DFT results

amorphous SiO2 with 4.1 OH/nm², reaction OctPO3H2 → C8H18O3P* + H* (by O-H scission, opening one of the surface's Si-O bonds; OctPO3H2 = octylphosphonic acid), 10 Pa gas pressure, 2.90 nm² cell by transition-state theory on optB88-vdW//r2SCAN+rVV10 (remark: r2SCAN+rVV10 missed its lab check on sticking probabilities; a lower path may exist; one patch of a glass that a learned potential made; the product can fall back, so it assumes a further step that takes 1 s; the slab has a lower form) => log10 of the site-normalized net reaction rate in s⁻¹ at 150 °C, with competing channels neglected -0.5, log10 of the site-normalized net reaction rate in s⁻¹ at 250 °C, with competing channels neglected -0.5, log10 of the site-normalized net reaction rate in s⁻¹ at 350 °C, with competing channels neglected -1.9, log10 of the site-normalized net reaction rate in s⁻¹ at 450 °C, with competing channels neglected -4.0
amorphous Al2O3 with 7.2 OH/nm², reaction HfCp2Me2 → Hf(C5H5)2Me* + Me* (HfCp2Me2 = bis(cyclopentadienyl)dimethylhafnium), 10 Pa gas pressure, 1.11 nm² cell by transition-state theory on rev-vdW-DF2//r2SCAN+rVV10 (remark: this method missed its lab check on sticking probabilities; includes a surface proton's move; one patch of a glass that a learned potential made; other bonds change too; the product can fall back, so it assumes a further step that takes 1 s; the slab has a lower form; with estimated vibrations) => log10 of the site-normalized net reaction rate in s⁻¹ at 150 °C, with competing channels neglected -8.3, log10 of the site-normalized net reaction rate in s⁻¹ at 250 °C, with competing channels neglected -7.3, log10 of the site-normalized net reaction rate in s⁻¹ at 350 °C, with competing channels neglected -6.6, log10 of the site-normalized net reaction rate in s⁻¹ at 450 °C, with competing channels neglected -7.1
pristine Ru(0001), reaction Hf(NEtMe)4 → C12H31HfN4* + H* (by C-H scission; Hf(NEtMe)4 = tetrakis(ethylmethylamido)hafnium) at a full inhibitor layer of butylphosphonic acid (bound by BuPO3H2 → PC4H10O3* + ½ H2; 5.7 per nm²), 10 Pa gas pressure, 1.57 nm² cell by transition-state theory on optB88-vdW//r2SCAN+rVV10 (remark: not checked against measurements; a structure isn't fully relaxed; a surface atom is drawn up, over an unknown barrier; from a constrained structure, not a true saddle; its electronic state is in doubt; the final products' energy is unknown; the inhibitors move aside, over an unknown barrier; the reference layer relaxed to a lower form; with estimated vibrations) => log10 of the site-normalized net reaction rate in s⁻¹ at 150 °C, with competing channels neglected -97.8, log10 of the site-normalized net reaction rate in s⁻¹ at 250 °C, with competing channels neglected -80.4, log10 of the site-normalized net reaction rate in s⁻¹ at 350 °C, with competing channels neglected -68.6
a-Si3N4 with an areal density of 4.3 per nm² for NH2 and 4.3 per nm² for NH, reaction N-H* + WF6 → N-WF5* + HF at a full inhibitor layer of acetylacetone (enol) (bound by Hacac + NH2* → C5H7O2* + NH3; 3.4 per nm²), 10 Pa gas pressure, 1.16 nm² cell by transition-state theory on rev-vdW-DF2//r2SCAN+rVV10 (remark: not checked against measurements; a structure isn't fully relaxed; from a constrained structure, not a true saddle; its edge-sharing tetrahedra may be unusually reactive; its electronic state is in doubt; one patch of a glass that a learned potential made; the final products' energy is unknown; the slab has a lower form; with estimated vibrations) => log10 of the site-normalized net reaction rate in s⁻¹ at 250 °C, with competing channels neglected -33.6, log10 of the site-normalized net reaction rate in s⁻¹ at 400 °C, with competing channels neglected -25.9, log10 of the site-normalized net reaction rate in s⁻¹ at 550 °C, with competing channels neglected -21.0
pristine W(110), reaction Ru(PhEt)(Et-chd) → Ru(PhEt)* + Et-chd* (Ru(PhEt)(Et-chd) = (1-ethyl-1,4-cyclohexadiene)(ethylbenzene)ruthenium), 10 Pa gas pressure, 1.13 nm² cell by transition-state theory on optB88-vdW//r2SCAN+rVV10 (remark: r2SCAN+rVV10 missed its lab check on sticking probabilities; crowded by its periodic images; from a constrained structure, not a true saddle; the adsorbed molecule has a nearly broken bond; with estimated vibrations) => log10 of the site-normalized net reaction rate in s⁻¹ at 150 °C, with competing channels neglected 4.2, log10 of the site-normalized net reaction rate in s⁻¹ at 250 °C, with competing channels neglected 4.1, log10 of the site-normalized net reaction rate in s⁻¹ at 350 °C, with competing channels neglected 4.1, log10 of the site-normalized net reaction rate in s⁻¹ at 450 °C, with competing channels neglected 4.0
TiN(111), with a full layer of O in the places of the next N, and H on one O in three, carrying the product of O-H* + RuCp2 → O-Ru(C5H5)* + CpH, reaction Ru(C5H5)* + H2 → RuH(C5H5)* + H* (with that H on an atom that held the fragment), 10 Pa gas pressure, 0.93 nm² cell by transition-state theory on r2SCAN+rVV10 (remark: not checked against measurements; the product can fall back, so it assumes a further step that takes 1 s) => log10 of the site-normalized net reaction rate in s⁻¹ at 150 °C, with competing channels neglected -16.7, log10 of the site-normalized net reaction rate in s⁻¹ at 250 °C, with competing channels neglected -15.6, log10 of the site-normalized net reaction rate in s⁻¹ at 350 °C, with competing channels neglected -14.8, log10 of the site-normalized net reaction rate in s⁻¹ at 450 °C, with competing channels neglected -14.3
aminated monoclinic HfO2(001), with 3.8 bridging NH2 and 3.8 bridging OH per nm², reaction NH2* + aniline → NHPh* + NH3, 1.06 nm² cell, gas at 10 Pa by transition-state theory on ωB97M-V//r2SCAN+rVV10 (remark: r2SCAN+rVV10 missed its lab check on sticking probabilities; the slab has a lower form) => log10 of the site-normalized net reaction rate in s⁻¹ at 150 °C, with competing channels neglected 0.0, log10 of the site-normalized net reaction rate in s⁻¹ at 250 °C, with competing channels neglected -0.1, log10 of the site-normalized net reaction rate in s⁻¹ at 350 °C, with competing channels neglected -0.2, log10 of the site-normalized net reaction rate in s⁻¹ at 450 °C, with competing channels neglected -0.2